DFT results

## LuBi3O6 (space group P2/c, No. 13)
r²SCAN results
shear modulus: 30 GPa
Young's modulus E: 77 GPa

## Mg5ZrTa2N8 (space group P1, No. 1)
r²SCAN results
shear modulus: 142 GPa
Young's modulus E: 342 GPa

## Gd2W3O12 (space group Ia-3d)
r²SCAN results
shear modulus: 16 GPa
Young's modulus E: 40 GPa

## CaPd5 (space group P6/mmm)
r²SCAN results
shear modulus: 52 GPa
Young's modulus E: 138 GPa

## KTh2Si6N11 (space group P4bm, No. 100)
r²SCAN results
shear modulus: 92 GPa
Young's modulus E: 230 GPa

## wurtzite CuCl (space group P6_3mc, No. 186)
r²SCAN results
shear modulus: 10 GPa
Young's modulus E: 28 GPa
expt.: CuCl (F-43m): shear modulus = 8.9 GPa, Young's modulus = 24.8 GPa

## FePdSi (space group P-62m, No. 189)
r²SCAN results
shear modulus: 63 GPa
Young's modulus E: 169 GPa

## Ba4SrFeOs2O12 (space group C2/m, No. 12)
r²SCAN+U results
shear modulus: 35 GPa
Young's modulus E: 92 GPa

## YNb5C6 (space group C2/m, No. 12)
r²SCAN results
shear modulus: 194 GPa
Young's modulus E: 471 GPa

## B2 LaIn
r²SCAN+rVV10 results
shear modulus: 23 GPa
Young's modulus E: 60 GPa

## Ag2Mg4ScAlS8 (space group Cmmm, No. 65)
r²SCAN results
shear modulus: 42 GPa
Young's modulus E: 108 GPa

## C2ON2 (space group Pbcn, No. 60)
r²SCAN results
shear modulus: 261 GPa
Young's modulus E: 582 GPa

## AgCrS2 (space group R3m, No. 160)
r²SCAN results
shear modulus: 32 GPa
Young's modulus E: 86 GPa

## beta-CrPO4 (space group Cmcm)
r²SCAN+U results
shear modulus: 88 GPa
Young's modulus E: 217 GPa

## Mg4TeSe3 (space group R3m, No. 160)
r²SCAN+rVV10 results
shear modulus: 16 GPa
Young's modulus E: 43 GPa

## LiTa8Mo4N16 (space group P4/mmm, No. 123)
r²SCAN+rVV10 results
shear modulus: 189 GPa
Young's modulus E: 476 GPa